DFT results

r2SCAN+rVV10 predicts that Bi4NiCe2 (space group P-4m2, #115) has a computed electronic band gap E_g with SOC included of 0.00 eV.
Measurements on Mo4Co5Na2O16Cl4 (C2/m) find a density of 3.92 g/cm³ (single crystal, X-ray density, X-ray diffraction). r2SCAN+U predicts that Mo4Co5Na2O16Cl4 (space group P-1, #2) has a convex hull distance ΔE_hull of 1 meV atom⁻¹ and a crystallographic density D_x of 3.91 g/cm^3.
r2SCAN meta-GGA gives SrCu2GeP (space group I4mm) a spectral width of the hyperbolic regime of 0.27 eV and an average interband contribution to Im(ε) in the 800–2500 nm range of 8.4.
r2SCAN+rVV10 predicts that C6H18F4GeP2 (space group P2_1/c, #14) has a n(Ge 4s) per atom summed over filled states of 0.8, an occupied Ge 4s band center relative to the valence band maximum of -7.25 eV, a n(Ge 4p) per atom summed over filled states of 1.2, an occupied Ge 4p band center relative to the valence band maximum of -3.82 eV, a n(C 2p) per atom summed over filled states of 3.5 and an occupied C 2p band center relative to the valence band maximum of -3.94 eV.
r2SCAN+U gives RuCoF5 (space group C2/c, #15) a hole eff. mass (c direction) of 2.6 m_0.
r2SCAN+rVV10 gives SnScAgSe3 (space group Pnma, #62) a convex hull distance ΔE_hull of 87 meV atom⁻¹, an atomization energy per atom of 4.09 eV per atom, a crystallographic density D_x of 5.73 g/cm^3 and an E_form (SOC) of -0.931 eV per atom.
r2SCAN+rVV10 shifted to the HSE06 gap predicts that Ba3SeS2 (space group C2/c, #15) has a static index of refraction (electronic only) of 2.13, an ion-clamped dielectric constant of 4.54, an optical constant n at 589 nm of 2.24, a long-wavelength birefringence of 0.001, a Δn at 589 nm of 0.000 and an Abbe number of 13.
HSE06 hybrid DFT gives WCuLi4O6 (space group C2, #5) a largest unsigned sphere-projected magnetic moment among copper sites of 0.74 μB.
r2SCAN+U gives TiGeMoO6 (space group P-31c, #163) a n(Mo 4d) per atom summed over filled states of 3.7, an occupied Mo 4d band center relative to the valence band maximum of -3.48 eV, a n(O 2p) per atom summed over filled states of 4.9 and an occupied O 2p band center relative to the valence band maximum of -3.65 eV.
r2SCAN meta-GGA predicts that Al2AgPd2Sc (space group P-3m1, #164) has a n(Al 3p) per atom summed over filled states of 2.3 and an Al 3p-band center vs. E_F (occupied states) of -3.32 eV.
HSE06 hybrid DFT predicts that N2H8MnCl6 (space group I4/m, #87) has a computed E_gap of 1.9 eV.
r2SCAN+U gives Cr4Li3O8 (space group R-3m, #166) a VB1–VB2 splitting in the spin channel of the VBM of 0.05 eV.
r2SCAN meta-GGA gives Pt4Ge3Si (space group Pm, #6) a Drude plasma energy ħΩ_p of 4.40 eV, a root-mean-square Fermi velocity of 7.16 ×10⁵ m/s, a bulk resistivity × electron mean free path of 19.3 ×10⁻¹⁶ Ω m², a lowest free-carrier plasma energy of 4.04 eV, a maximum Drude plasma frequency of 4.65 eV and a ρλ product along the best axis of 17.7 ×10⁻¹⁶ Ω m².
r2SCAN+rVV10 gives HgNaKTe2 (space group I-4m2, #119) a valence-band separation E_v1 − E_v2 of 0.36 eV.
r2SCAN meta-GGA gives Ga2PtIrSr (space group P4/nmm, #129) a mean net atomic charge of Sr from Bader analysis of 1.42 e, a mean net atomic charge of Ir from Bader analysis of -1.44 e, a mean net atomic charge of Pt from Bader analysis of -0.94 e and a mean net atomic charge of Ga from Bader analysis of 0.48 e.
r2SCAN meta-GGA gives Cu2Mg5Sr (space group Immm, #71) an interband imaginary permittivity ε″ at 0.5 eV of 104, an interband imaginary permittivity ε″ at 0.75 eV of 50, an interband imaginary permittivity ε″ at 1 eV of 25, an interband imaginary permittivity ε″ at 1.25 eV of 16, an interband imaginary permittivity ε″ at 1.5 eV of 14 and an interband imaginary permittivity ε″ at 2 eV of 11.
r2SCAN meta-GGA gives SnRh5 (space group C2/m, #12) an interband imaginary permittivity ε″ at 3 eV of 14 and an interband imaginary permittivity ε″ at 5 eV of 6.0.
r2SCAN meta-GGA gives Sr3Pt4In4 (space group Immm) an enthalpy of formation of -0.9 eV per atom.
r2SCAN meta-GGA gives Hf2PtCu (space group P21/m) a n(Hf 5d) per atom summed over filled states of 3.1, a Hf 5d-band center vs. E_F (occupied states) of -2.70 eV, a n(Pt 5d) per atom summed over filled states of 8.8, a Pt 5d-band center vs. E_F (occupied states) of -4.54 eV, a n(Cu 3d) per atom summed over filled states of 9.6 and a Cu 3d-band center vs. E_F (occupied states) of -3.70 eV.
HSE06 hybrid DFT gives Sr2FeSnO6 (space group P4/mmm) a computed E_g (one spin channel) of 3.00 eV.
r2SCAN meta-GGA predicts that Cu2AgCs2F7 (space group I4/mmm, #139) has a net magnetization of 0.0 Bohr magnetons per atom.
r2SCAN + spin-orbit coupling predicts that Mg4As2O (space group I4/mmm, #139) has a bandgap (r2SCAN, SOC included) of 1.64 eV.
r2SCAN+rVV10 predicts that C8H12BGaIN4S2 (space group C2/m, #12) has a zz component of the I electric-field-gradient tensor in its principal axis system of 49.7 ×10²¹ V/m², a η_Q(I) of 0.08, an I quadrupolar coupling constant C_Q (absolute value) of 827 MHz and a highest pure quadrupole resonance frequency of iodine of 248 MHz.
r2SCAN+rVV10 shifted to the HSE06 gap predicts that ErKRb2Cl6 (space group P2_1/c, #14) has a static index of refraction (electronic only) of 1.62, an ion-clamped dielectric constant of 2.62, an optical constant n at 589 nm of 1.64, a long-wavelength birefringence of 0.004, a Δn at 589 nm of 0.004 and an Abbe number of 46.
r2SCAN meta-GGA gives AlGa2Ir2FeTi3 (space group Amm2, #38) an absolute local spin moment on Fe including SOC of 2.18 μB and a net spin moment with SOC of 1.81 μB per formula unit.
r2SCAN meta-GGA predicts that Fe13Si2 (space group P-1) has a net magnetization of 2.2 Bohr magnetons per atom.
r2SCAN meta-GGA gives SnYb (space group P4/mmm, #123) a N(E_F) with SOC of 0.91 per eV per atom.
r2SCAN meta-GGA predicts that Ca2Pd6Ge (space group C2/m) has an elastic tensor component C11 of 166 GPa, an elastic tensor component C12 of 80.0 GPa, an elastic tensor component C13 of 88.5 GPa, an elastic tensor component C22 of 175 GPa, an elastic tensor component C23 of 93.4 GPa and an elastic tensor component C33 of 153 GPa.
r2SCAN meta-GGA gives LiCd2IO6 (space group R-3) an O quadrupolar coupling constant C_Q (absolute value) of 8.18 MHz and a highest pure quadrupole resonance frequency of oxygen of 2.42 MHz.
r2SCAN+rVV10 gives ScTlFr2Cl6 (space group Fm-3m, #225) a distance between the nearest scandium and chlorine atoms of 2.48 Å, a distance between the nearest thallium and chlorine atoms of 3.01 Å and a distance between the nearest francium and chlorine atoms of 3.89 Å.
r2SCAN meta-GGA predicts that In3Sc5Ca (space group P6_3/mcm, #193) has a bulk resistivity times mean free path along the axis where the product is largest of 53.3 ×10⁻¹⁶ Ω m² and a current spin polarisation P of 22 %.
r2SCAN meta-GGA gives Zn11CuY (space group C2/m, #12) an elastic tensor component C46 of 0.7 GPa.